First-principles data

1. LaAlO3 in non-crystalline form, reaction La-O + NH3 → La-NH2 + H-O of one molecule with one La-O bond, at one 2.37 Å bond picked for a low product, with the attacked La bonded to 6 O, and the leaving O to 4 La at angles of 96°, 115° and 138° to the bond, before the molecule comes: r²SCAN+rVV10 (remark: a learned potential made the glass) partial charge of the attacked lanthanum from Bader analysis 2.11 e, Bader charge on the leaving O atom -1.38 e
2. La2Si2O7 in non-crystalline form, reaction La-O + H2O → La-OH + H-O of one molecule with one La-O bond, at one 2.43 Å bond picked as typical, with the attacked La bonded to 8 O, and the leaving O to 1 Si and 2 La at angles of 108° and 157° to the bond, in the product: r²SCAN+rVV10 (remark: a learned potential made the glass; other bonds change too) partial charge of the attacked lanthanum from Bader analysis 2.22 e, Bader charge on the leaving O atom -1.50 e, Bader charge of the oxygen from the molecule -1.32 e, transferred-H Bader charge 0.67 e